Computed values

[HSE06 hybrid DFT] CaSiN2 [Pbca]: computed smallest direct gap = 4.90 eV; vs experimental value: optical gap = 4.16 eV (orthorhombic, powder, diffuse reflection spectrum)
[r²SCAN+U] Na4Mn11O24 [P1]: ρ_calc = 4.14 g/cc, formation energy ΔE_cp relative to the most competing phases = 49 meV/atom
[r2SCAN meta-GGA] V3O [C2/m], no spin: computed band gap = 0.00 eV
[r²SCAN+rVV10] monoclinic IrPt4NiCu4Te11I4 [C2/m, #12]: ρ_calc = 8.10 g/cc, formation energy ΔE_cp relative to the most competing phases = 98 meV/atom, cohesive energy (E_coh) = 3.71 eV per atom, Fermi-level density of states = 0.21 per eV per atom
[r2SCAN meta-GGA] orthorhombic PdPS [Pbcn, #60]: bulk modulus B_0 = 54 GPa
[r2SCAN meta-GGA] hexagonal Ti2AsTe [P-6m2, #187] (remark: the magnetic order is undecided): magnetic moment = 0.00 μ_B/atom
[r2SCAN meta-GGA] orthorhombic Sn2InCuCo2Ta2Hf [Amm2, #38]: mean atomic volume = 16.8 Å3/atom
[r2SCAN meta-GGA] trigonal SnSr2Se3 (01-13) surface [P-3m1, #164]: surface energy σ = 0.29 J m-2